At the r²SCAN level, a gold-for-indium substitution (AuIn) in indium gallium zinc oxide in R3m shows a Bader charge of the Au atom (defect charge +2) of 1.68 e, a Bader charge of the Au atom (defect charge +1) of 1.43 e, a Bader charge of the Au atom (defect charge 0) of 1.20 e and a Bader charge of the Au atom (defect charge -1) of 0.86 e.
According to r²SCAN, a gold-for-magnesium substitution (AuMg) in periclase (magnesium oxide) has a Bader charge of the Au atom (defect charge +3) of 1.60 e, a Bader charge of the Au atom (defect charge +2) of 1.34 e, a Bader charge of the Au atom (defect charge +1) of 1.05 e, a Bader charge of the Au atom (defect charge 0) of 0.71 e and a Bader charge of the Au atom (defect charge -1) of 0.24 e.